Ag3Au3O4 (#166) by r²SCAN -> average DOS within approximately ±0.4 eV of the Fermi level 0.490 states/eV per atom, formation energy referenced to the R-3m phases of Ag3O2 and Au3O2 -7.028 meV atom⁻¹